Calculated properties

## ordered Mg0.75Hg0.25Se (P-43m, No. 215)
HSE results
remark: doubtful: it includes the strain energy of another functional's geometry
E_mix (ref. MgSe and HgSe, both F-43m): 4.128 meV per atom